compound  system  theory  remark  Fermi contact term for ¹¹⁵In [MHz]  smallest-magnitude principal value of the ¹¹⁵In hyperfine tensor [MHz]  principal ¹¹⁵In hyperfine coupling constant of intermediate magnitude [MHz]  ¹¹⁵In HFCC (largest-magnitude principal component) [MHz]
amorphous InGaZnO4 of low density (5.53 g/cm³)  In atom (neighbours O at 2.09, 2.15, 2.18, 2.20, 2.25 and 2.26 Å; nearest metal Ga at 2.79 Å; 4.91 Å from the defect) at an O vacancy with one H 2.4 Å away (charge 0; as H on metal; the missing O was bonded to 2 In and 1 Zn; the metals nearest to the vacant site are In at 1.9 Å, In at 2.3 Å, Zn at 2.4 Å, In at 3.2 Å and Zn at 3.3 Å)  HSE06 on r2SCAN geometries  not checked against measurements; a learned potential made the glass; this method's Ga and In couplings were 30 to 70% too small in two measured radicals; the isotropic part lacks core polarization; this form is never the stable one in HSE06  70.2  69.1  69.7  71.7